{"compound": "CsBC4N4", "space_group": "I4_1/a", "system": "neutral cesium-site vacancy, 40-atom host supercell", "method": "r²SCAN", "cell spin magnetic moment [μB]": 1, "maximum site-projected spin moment [μB]": 0.029}
{"compound": "BaCu2O2", "space_group": "I41/amd", "system": "Zn substituting for Cu, 1 in 12", "method": "r2SCAN+D4", "remark": "doubtful: the moment doesn't fit the electron count, so bands are partly filled on this k-mesh", "cell spin magnetic moment [μB]": 0.779, "maximum site-projected spin moment [μB]": 0.087}